First-principles data

Task: estimate the DFT (r2SCAN) result for the (110) face of La21Fe8C12Bi7 [No. 225] (terminated by 2 Bi over 2 La and 4 La).
Answer: vertical relaxation of surface bismuth (negative towards the centre of the slab) -0.22 Å

Q: What does DFT (r2SCAN) give for the (001) surface of NpSi [Cmcm] (ending in Si over 2 Np)?
A: The mean in-plane tensile surface stress is 0.8 N/m.

Task: estimate the hybrid DFT (HSE06) result for La on Ca's site in CaBi2Ta2O9 [Cmc21] (remark: further charges may be stable).
Answer: trap level Et − Ev (0/+) 4.25 eV and trap depth Ec − Et (0/+) 0.00 eV

Task: estimate the DFT (r2SCAN) result for the (01-12) surface of MgCdO2 [R-3m] (ending in O over MgCd).
Answer: vertical relaxation of surface oxygen (negative towards the centre of the slab) -0.21 Å